Computed values

Q: What does r2SCAN shifted to the HSE06 gap give for Na4TlY3O8 [#166]?
A: The refractive index at 589 nm (across c) is 2.00 and the refractive index at 589 nm (along c) is 1.88.

Task: estimate the r2SCAN+rVV10 shifted to the HSE06 gap result for CsPaP2 [#166].
Answer: refractive index at 589 nm (across c) 4.62 and refractive index at 589 nm (along c) 3.33

Task: estimate the r2SCAN+rVV10 shifted to the HSE06 gap result for BaCa2As2 [#164].
Answer: refractive index at 589 nm (across c) 3.00 and refractive index at 589 nm (along c) 2.94

Task: estimate the r2SCAN+U+rVV10 shifted to the HSE06 gap result for Rb2CaCrCl6 [#139].
Answer: refractive index at 589 nm (across c) 1.68 and refractive index at 589 nm (along c) 1.66

Q: What does r2SCAN shifted to the HSE06 gap give for RaTi(AsO4)2 [#12]?
A: The refractive index at 589 nm (along b) is 1.84, the refractive index at 589 nm (at 27° from c) is 1.86 and the refractive index at 589 nm (at 32° from a) is 1.89.

Q: What does r2SCAN shifted to the HSE06 gap give for double perovskite Ca3TeO6?
A: The refractive index at 589 nm (nearly perpendicular to the ab plane) is 1.83, the refractive index at 589 nm (along b) is 1.84 and the refractive index at 589 nm (at 9° from a) is 1.85.

Task: estimate the r2SCAN+rVV10 shifted to the HSE06 gap result for TlTcHBr6 [#1].
Answer: refractive index at 589 nm (at 28° from b) 2.30, refractive index at 589 nm (nearly perpendicular to the ab plane) 2.49 and refractive index at 589 nm (at 53° from a) 2.57

Task: estimate the r2SCAN+rVV10 shifted to the HSE06 gap result for C20H20CdN2O8 [P-1].
Answer: refractive index at 589 nm (at 32° from b) 1.65, refractive index at 589 nm (at 14° from a) 1.84 and refractive index at 589 nm (at 44° from c) 1.94

Q: What does r2SCAN+rVV10 shifted to the HSE06 gap give for C14H12N2O2 [Pc]?
A: The refractive index at 589 nm (along b) is 1.84, the refractive index at 589 nm (at 29° from a) is 1.99 and the refractive index at 589 nm (at 44° from c) is 2.25.

Q: What does r2SCAN+rVV10 shifted to the HSE06 gap give for Cs5AsSe4Cl2 [#38]?
A: The refractive index at 589 nm (along a) is 1.95, the refractive index at 589 nm (along b) is 1.96 and the refractive index at 589 nm (along c) is 1.94.

Task: estimate the r2SCAN+rVV10 shifted to the HSE06 gap result for Ag3ReBr7 [#8].
Answer: refractive index at 589 nm (at 22° from c) 2.37, refractive index at 589 nm (at 56° from b) 2.41 and refractive index at 589 nm (at 37° from b) 2.42

Q: What does r2SCAN+U shifted to the HSE06 gap give for BaCoPuO5 [#15]?
A: The refractive index at 589 nm (along b) is 2.43, the refractive index at 589 nm (nearly perpendicular to the bc plane) is 2.46 and the refractive index at 589 nm (at 4° from c) is 2.78.

Q: What does r2SCAN+rVV10 shifted to the HSE06 gap give for Rb4Th2(P2Se6)3 [#2]?
A: The refractive index at 589 nm (at 39° from b) is 2.64, the refractive index at 589 nm (at 11° from c) is 2.74 and the refractive index at 589 nm (at 43° from a) is 2.88.

Q: What does r2SCAN shifted to the HSE06 gap give for K4Pm3AcO8 [#166]?
A: The refractive index at 589 nm (across c) is 1.90 and the refractive index at 589 nm (along c) is 1.80.

Task: estimate the r2SCAN shifted to the HSE06 gap + spin-orbit coupling result for NaTlB2Br8 [#148].
Answer: refractive index at 589 nm (across c) 1.97 and refractive index at 589 nm (along c) 1.95

Task: estimate the r2SCAN shifted to the HSE06 gap result for Y6MnGe2S14 [#143].
Answer: refractive index at 589 nm (across c) 2.66 and refractive index at 589 nm (along c) 2.70